First-principles data

Formula & Functional & Remark & Thermochemical threshold at 0 K [eV] \\
\hline
gas-phase dissociative ionization e⁻ + TaCl5(SMe2) → TaCl5 + Me2S⁺ + 2 e⁻ & B2GP-PLYP-D3(BJ)//ωB97X-D3(BJ) & not checked against measurements & 9.61 \\
Cl⁻ production by DEA to gas-phase GaCl$_{2}$(NH$_{3}$) with GaCl(NH$_{3}$) as the neutral fragment & ωB97M-V//ωB97X-D3(BJ) & not checked against measurements & -1.08 \\
the gas-phase ion-pair formation e⁻ + TiF2(NMe2) → TiF2⁺ + NMe2⁻ + e⁻ & ωB97M-V//ωB97X-D3(BJ) & not checked against measurements & 10.97 \\
MoH⁻ formation through loss of neutral CO in DEA to gaseous MoH(CO) & ωB97M-V//ωB97X-D3(BJ) & not checked against measurements; a ground state's spin is unsure & 0.31 \\